Computed values

Task: estimate the HSE06 ΔSCF on r2SCAN+rVV10 geometries result for a surface N atom (bonded to 2 Si, and to Ga of the adsorbate; level with the adsorbate-free surface's top heavy atom; one of 2 alike) beside reacted GaMe3 (split into CH3Ga (on N) and 2 × CH3 (on Si)) on bare β-Si₃N₄ (10-10) surface (adsorbed at a surface density of 0.76 × 10¹⁴ per cm²) (remark: its lab check passed, but had no case like this; other products may be lower).
Answer: core-level N 1s binding energy (from the vacuum level of the adsorbate-free surface, calibrated to one measured line) 402.76 eV and core-level N 1s binding-energy shift (relative to the substrate's own line) -0.83 eV